First-principles data

compound; space group; theory; remark; formation energy per atom [eV/atom]
As₂Ga₅P₂Sb; R3m, rhombohedral; DFT-r2SCAN; doubtful: it includes the strain energy of another functional's geometry; -0.38